r²SCAN predicts that the (100) NaAlGe surface (space group P4/nmm) (slab thickness = 6.3 Å) has a D(E) averaged from about 0.2 eV below to about 0.2 eV above EF of 0.278 states/eV per atom.